Simulation summary

Within r2SCAN+rVV10, the ZrO2 (100) (polar orthorhombic hafnia structure)/CuZn (110) interface is found to have an interfacial spacing d of 1.80 Å.

the Hf-terminated SrHfO3 (010) (orthorhombic perovskite type)/Ti (0001) interface was studied in r2SCAN+rVV10, where its interfacial spacing d equals 1.32 Å.